Q: What does detailed balance with unit sticking on r2SCAN+rVV10//rev-vdW-DF2 give for CH3N(CH3)CH2CH2NCH2 adsorbed on Al-terminated NiAl(100) (remark: the same calculation in rev-vdW-DF2 missed its lab check on binding energies)?
A: The log10 of the rate constant for desorption in s⁻¹ at 200 °C is -18.3, the log10 of the rate constant for desorption in s⁻¹ at 300 °C is -11.5 and the log10 of the rate constant for desorption in s⁻¹ at 400 °C is -6.8.